Within hybrid DFT (HSE06), Ge_db + Cl (site back-bonded to three Ge) near the interface of a HfO2 film on a Ge(001) substrate (at a depth of 0.4 Å in Ge, measured from interface 1 between its upper (001) face and HfO2) (remark: one site in one model; the site was built around H, so may be tight; a lower structure may be missing; not checked against measurements) is found to have a binding energy of Cl relative to a free Cl atom (positive if bound), charge state 0 before and after binding of 1.87 eV, a binding energy referenced to a single Cl atom in vacuum (p-type limit with EF at the Ge VBM, positive for exothermic binding) of 1.87 eV, an energy required to remove Cl as a free atom with EF at the center of the Ge bandgap of 1.61 eV and an energy required to remove Cl as a free atom with EF at the bottom of the Ge conduction band of 1.28 eV.

a Ga dangling bond (backed by two As and one O) near the interface of Al2O3 on cation-terminated In0.5Ga0.5As(001) (0.5 Å into the In0.5Ga0.5As from interface 2, the lower cation-terminated (001) face of In0.5Ga0.5As against Al2O3, total charge 0, reaction: Ga-H → bare Ga + H on a nearby anion) was studied in HISS (remark: one path at one site in one model; the products have a lower arrangement; not checked against measurements), where its energy of the transition state relative to the final state equals 0.41 eV and its reaction energy ΔEr (EFS − EIS) equals 1.03 eV.

The reaction Fe* + 2 Cl* + TMEDA(g) → Fe vacancy + FeCl2(TMEDA)(g) (TMEDA = tetramethylethylenediamine) at a top Fe atom (originally bonded to 5 Cl) on FeCl2(10-14) (surface unit cell of 1.50 nm²) was studied in r2SCAN+rVV10 (remark: not checked against measurements; includes a rearrangement of the surface; the vacancy's form may be peculiar to r2SCAN+rVV10), where its overall ΔE per removed atom equals 0.13 eV.

Within ωB97M-V//ωB97X-D3(BJ), the gas-phase dissociation HfCl3(hmds)⁺ → HfCl2(hmds) + Cl⁺ (hmds: bis(trimethylsilyl)amido) (remark: not checked against measurements) is found to have a dissociation energy (T = 0 K) of 9.47 eV.

MoCl4* → MoCl3* + Cl* on Mo(321) already carrying 10.8 × 10¹⁴ O adatoms/cm² (1.11 nm² surface supercell) was studied in harmonic transition-state theory on optB88-vdW//rev-vdW-DF2 (remark: the same calculation in rev-vdW-DF2 missed its lab check on clean surfaces' barriers; the layer rearranges into a higher form than its reference, and a lower one may exist; it may split as it lands; may be too fast, as any rise to the separated fragments isn't counted), where its log10 kf(200 °C) in s⁻¹ equals 9.0, its log10 kf(300 °C) in s⁻¹ equals 9.7 and its log10 kf(400 °C) in s⁻¹ equals 10.2.

An ordered monolayer of the alcohol C10H5F17O (R-OH → RO* + ½ H2, R = 1H,1H,2H,2H-perfluorodecyl) on (111) face of bare aluminum (3.63 molecules/nm², 1 per cell) was studied in rev-vdW-DF2 (remark: this kind of calculation missed its lab check; such tilts were far too large), where its tail tilt angle θ from the surface normal equals 22 deg.

A Zn atom (neighbours O at 1.91, 1.97, 2.00 and 2.13 Å; nearest metal Zn at 2.86 Å; 3.69 Å from the defect) at an O vacancy (charge +2; the missing O was bonded to 1 Ga and 3 Zn; nearest metals Zn at 2.3 Å, Zn at 2.8 Å, Zn at 3.3 Å, Zn at 3.3 Å and Zn at 3.6 Å) in a-GaZnO (Ga:Zn = 1:2) was studied in LAK on r2SCAN geometries (remark: such values missed their lab check; a learned potential made the glass; includes a lasting rearrangement of the glass), where its ⁶⁷Zn C_Q equals 24.9 MHz and its EFG asymmetry parameter η equals 0.26.

An N dangling bond (backed by three Ga) with O in place of the N (charge 0; 1.1 Å into the GaN from the interface at the N face (000-1) of GaN; nearest its centre are O at 0.0 Å, Ga at 1.9 Å and Ga at 1.9 Å) in a stack of SiO2/GaN (polar faces) was studied in PBEsol on HSE06 geometries (remark: atoms' shifts narrowly missed their lab check; one small model of the interface), where its initial-state ΔBE(N 1s) due to the defect (avg. of 4 atoms, 3.2 Å from defect center) equals 0.07 eV and its initial-state O 1s BE with the defect minus that without it, for one atom 3.2 Å from the defect center equals -0.10 eV.

Within HSE06 on r2SCAN geometries, a recoiling N atom in Si3N4 (β-Si3N4 structure, on a threefold axis, 3-fold coordinated by Si, 182-atom supercell at 0 K, PKA direction about 3° off a bond axis, pointing toward that neighbour, 3° from the nearest bond direction, 87° from the c axis, impact parameter 0.1 Å with the Si atom 1.7 Å ahead, single trajectory at a PKA energy of 51.4 eV) (remark: not checked against measurements) is found to have a highest potential energy of any trajectory frame, referenced to the ideal crystal of 41.90 eV.

Within r2SCAN+rVV10, the etch step *OH + *OH → *O + H2O(g) (H2O forming from OH and a neighbouring OH; once the site has reacted with 2 HCl) on bare surface of noncrystalline Al2O3 (r(O–H) 0.97 Å, r(O–Al) 1.85, 1.88 and 2.40 Å in the initial state, scission of the 0.97 Å bond, 1.11 nm² cell) (remark: one patch of a glass that a learned potential made) is found to have a change in surface-normal dipole per cell at the TS vs. the pre-reaction surface (outward positive) of 0.28 e Å, an E_HOMO − E_vac of the slab (after the step, any gaseous product desorbed) of -7.73 eV, a lowest unoccupied eigenvalue of the reacted slab, referenced to the vacuum level, with no gas-phase products present of -3.32 eV and a Δμ per cell along the outward normal (final minus initial surface, any gaseous product removed) of -0.22 e Å.

one Ca atom on free-standing monolayer 1H-MoS2 with Re in place of one Mo was studied in RPBE on r2SCAN+rVV10 geometries (remark: not checked against measurements), where its activation energy for penetration of the sheet from the site where it lands equals 5.96 eV.

Within ωB97M-V//r2SCAN+rVV10, SiMe3Cl adsorbed on α-cristobalite SiO2(101) with 4.9 Cl per nm² (0.61 intact molecules per nm²) (remark: not checked against measurements) is found to have an adsorption energy, defined as E(adsorbate/surface) − E(surface) − E(free adsorbate) of -0.40 eV.